{"formula": "amorphous Ga-Zn mixed oxide with a molar Ga-to-Zn ratio of 1:5", "case": "Zn atom (bonded to 4 O; 3.75 Å from the defect) at an O vacancy (charge +2; the missing O was bonded to 4 Zn; nearest metals Zn at 2.4 Å, Zn at 2.5 Å, Zn at 2.5 Å, Zn at 2.7 Å and Zn at 3.6 Å)", "xc": "r2SCAN", "remark": "such values missed their lab check; a learned potential made the glass", "zinc-67 quadrupolar coupling C_Q [MHz]": 29.4, "electric-field-gradient (EFG) asymmetry η": 0.84}
{"formula": "amorphous In-Zn mixed oxide with a molar In-to-Zn ratio of 1:1", "case": "Zn atom (bonded to 4 O; 3.53 Å from the defect) at an O vacancy (charge +2; the missing O was bonded to 3 In and 1 Zn; nearest metals Zn at 2.1 Å, In at 2.4 Å, In at 2.6 Å, In at 2.7 Å and Zn at 2.8 Å)", "xc": "HSE06 on r2SCAN geometries", "remark": "such values missed their lab check; a learned potential made the glass", "zinc-67 quadrupolar coupling C_Q [MHz]": 34.0}
{"formula": "a-In–Ga–Zn–O with cation ratio In:Ga:Zn = 4:1:1", "case": "Zn atom (bonded to 4 O at 1.94 to 2.03 Å), melt-quench model no. 3, without defects", "xc": "r2SCAN", "remark": "such values missed their lab check; a learned potential made the glass", "zinc-67 quadrupolar coupling C_Q [MHz]": 22.7, "electric-field-gradient (EFG) asymmetry η": 0.46}
{"formula": "amorphous form of InGaZnO4", "case": "Zn atom (bonded to 5 O; to 4 O without the defect; 2.54 Å from the defect) at interstitial H (charge +1; as a hydroxyl; nearest metals Zn at 2.3 Å, Zn at 2.3 Å, Zn at 2.5 Å, In at 2.6 Å and Ga at 2.9 Å)", "xc": "LAK on r2SCAN geometries", "remark": "such values missed their lab check; a learned potential made the glass", "zinc-67 quadrupolar coupling C_Q [MHz]": 24.0}
{"formula": "amorphous In-Ga-Zn oxide (In:Ga:Zn = 4:2:3)", "case": "Zn atom (bonded to 5 O at 1.92 to 2.25 Å), defect-free, quenched sample 6", "xc": "HSE06 on r2SCAN geometries", "remark": "such values missed their lab check; a learned potential made the glass", "zinc-67 quadrupolar coupling C_Q [MHz]": -17.5}
{"formula": "a-In–Ga–Zn–O with cation ratio In:Ga:Zn = 1:1:4", "case": "Zn atom (bonded to 4 O at 1.93 to 2.13 Å), melt-quench model no. 1, without defects", "xc": "LAK on r2SCAN geometries", "remark": "such values missed their lab check; a learned potential made the glass", "zinc-67 quadrupolar coupling C_Q [MHz]": -21.2}
{"formula": "a-In–Ga–Zn–O with cation ratio In:Ga:Zn = 1:3:2", "case": "Zn atom (bonded to 5 O; to 4 O without the defect; 3.91 Å from the defect) at an O vacancy (charge 0; the missing O was bonded to 1 In, 1 Ga and 1 Zn; nearest metals Zn at 1.5 Å, Ga at 1.6 Å, In at 2.5 Å, Ga at 3.1 Å and Ga at 3.1 Å)", "xc": "r2SCAN", "remark": "such values missed their lab check; a learned potential made the glass; the sign means little, as η is near 1", "zinc-67 quadrupolar coupling C_Q [MHz]": -10.1, "electric-field-gradient (EFG) asymmetry η": 0.98}
{"formula": "amorphous Ga-Zn mixed oxide with a molar Ga-to-Zn ratio of 5:1", "case": "Zn atom (bonded to 3 O; to 4 O without the defect; 3.40 Å from the defect) at an O vacancy holding two H (charge 0; as two H on metals; the missing O was bonded to 3 Ga; nearest metals Ga at 1.6 Å, Ga at 2.0 Å, Ga at 2.1 Å, Ga at 3.5 Å and Ga at 3.5 Å)", "xc": "LAK on r2SCAN geometries", "remark": "such values missed their lab check; a learned potential made the glass", "zinc-67 quadrupolar coupling C_Q [MHz]": 47.4}